Calculated properties

We ran PBEsol on the (10-10) surface of Y3Au2Ag3 (P-62m) (12.8 Å film) and found that its surface energy σ is 1.47 J m-2.
When the yttrium osmium silicide YOs2Si2 (I4/mmm, No. 139) is calculated with PBEsol, the V/N is 16.4 Å^3/atom.
When the (110) surface of YScRhPt (P4mm) (11.7 Å film) is calculated with LDA (remark: doubtful: it includes the strain energy of another functional's geometry), the surface energy σ is 1.44 J m-2.
We ran PET-OMat-S (machine-learned potential) on the Nb-Mo-Ir-Co compound NbMoIr3Co3 (Amm2, No. 38) and found that its V/N is 13.6 Å^3/atom.
We ran SevenNet-0 (machine-learned potential) on a neutral Pt vacancy defect (Vac(Pt)) (site 2 of 4) in Hf-Ta-Pt compound Hf2TaPt9 (P4/mmm, No. 123) (24-site supercell, all Δμ = 0 relative to the elemental phases) and found that its defect formation energy is 1.49 eV.
When the (110) face of Ta-Nb-Al compound TaNb2Al (P4/mmm, No. 123) (9.5 Å thin film) is calculated with HSE06, the theoretical Eg is 0.00 eV.
We ran LDA on an Al substitutional on Zn (Al(Zn)) (site 2 of 2) in cadmium zinc telluride Cd2ZnTe3 (P1, No. 1) (on 1 of 4 sublattice sites) (remark: doubtful: it includes the strain energy of another functional's geometry) and found that its ΔE_sub is 0.81 eV.
We ran r2SCAN+D4 on a (10-10)-oriented delafossite copper gallium oxide surface (4.3 Å thin film) and found that its surface energy σ is 2.22 J m-2.
When the (100) surface of CaMgCu (Pbcm) (11.4 Å film) is calculated with r2SCAN, the surface energy σ is 0.67 J m-2.
When the Fe-Ru-Co-Ni compound Fe2Ru3Co4Ni (Pm, No. 6) is calculated with PBEsol, the mean density of states in a window of roughly ±0.4 eV centred on EF is 1.320 states/eV per atom, the spin polarisation near the Fermi level is -5.84 % and the highest spin magnetic moment among all atomic sites is 2.430 μB.
When ordered Hf2.5Zr0.5GaO (Amm2, No. 38) is calculated with SOGGA, the mean density of states in a window of roughly ±0.4 eV centred on EF is 0.513 states/eV per atom and the E_mix (ref. Zr3GaO and Hf3GaO, both Cmcm) is 2.288 meV atom⁻¹.
When the Co-Pd compound CoPd (R-3m, No. 166) is calculated with PBEsol+DMFT, the largest long-lived d-shell local moment in the paramagnetic state is 1.320 μB, the largest instantaneous d-electron local moment is 1.829 μB and the quasiparticle mass renormalization is 2.880.
When a slab model of the (100) surface of V-Mo compound V6Mo (approximately 9 Å thick, {332} in cubic notation, with niobium replacing the outermost vanadium) is calculated with HSE06, the theoretical Eg is 0.00 eV.
When the tantalum niobium silicide Ta2NbSi2 (P4/mbm, No. 127) is calculated with MS-B86bl, the mean density of states in a window of roughly ±0.2 eV centred on EF is 0.595 states/eV per atom.
We ran HSE06@PBE on a (11-20)-oriented lithium sulfide surface (P63/mmc, No. 194) (3.9 Å thin film) and found that its EA is 1.51 eV.
We ran HSE06 on the (100) face of yttrium zirconium arsenide YZrAs (I4/mmm, No. 139) (6.1 Å thin film) (remark: doubtful: it includes the strain energy of another functional's geometry) and found that its surface energy σ is 1.46 J m-2.
We ran vdW-DF-C09 on Pd4Cu (I4/mmm) and found that its mean density of states in a window of roughly ±0.4 eV centred on EF is 1.513 states/eV per atom.
We ran r2SCAN on a (101)-oriented ordered PbS0.5Se0.5 surface (I41/amd, No. 141) (10.7 Å thin film) and found that its EA is 3.28 eV.
We ran HSE06 on ordered Mg2Sn1.5Ge1.5O8 (P3m1, No. 156) and found that its theoretical largest spacing between adjacent energy levels near the Fermi level is 4.199 eV and its theoretical energy gap between occupied and unoccupied states is 4.199 eV.
We ran HSE06 on the Pd-Ni-Zn compound Pd2NiZn (P4/mmm, No. 123) and found that its mean density of states in a window of roughly ±0.4 eV centred on EF is 0.475 states/eV per atom.
We ran PET-OMat-S (machine-learned potential) on the scandium nickel boride Sc2Ni6B (Fm-3m, No. 225) (remark: doubtful: the cell is unstable against strain in DFT) and found that its polycrystalline P-wave velocity is 5.581 km s⁻¹, its S-wave velocity of the polycrystalline material is 2.439 km s⁻¹ and its Debye temperature (elastic) is 358.1 K.
We ran HISS on the (100) surface of InGa4P2As3 (I-4m2) (4.0 Å film) and found that its theoretical minimum direct band gap is 2.455 eV.
When AlGa3Se2S2Te2 (P1) is calculated with SevenNet-0 (machine-learned potential), the V/N is 28.7 Å^3/atom.
When a neutral C vacancy defect (Va(C)) in titanium vanadium indium carbide TiVInC (P63mc, No. 186) (32-site supercell) is calculated with r2SCAN, the spin polarisation near the Fermi level is 7.29 % and the highest spin magnetic moment among all atomic sites is 1.078 μB.